Computed values

We ran DFT (r2SCAN) on tetragonal CeRuPN in P4/nmm and found that its density is 7.25 g/cm³, its energy above competing phases is -62 meV/atom, its cohesive energy is 5.95 eV/atom and its states at Fermi level is 0.35 per eV per atom.